Simulation summary

formula & case & functional & remark & decades of uptake selectivity, TiN(100) over SiO$_{2}$, at 150 °C \\
\hline
bare TiN(100) vs. amorphous SiO$_{2}$ (4.1 OH nm⁻²) & initial uptake of tricarbonyl(cycloheptatriene)molybdenum after the inhibitor acetic acid (100 Pa; a full layer wherever it stays), p$_{precursor}$ = 10 Pa & transition-state theory on optB88-vdW//r2SCAN+rVV10 (no better than guessing on published processes) & r2SCAN+rVV10 missed its lab check on sticking probabilities; first steps on ideal surfaces, not a film's selectivity; one patch of a glass that a learned potential made; the slab has a lower form; this approach missed its lab check on selectivity; uptake on SiO2 may be too high; uptake on TiN(100) may be too low & -33.3 \\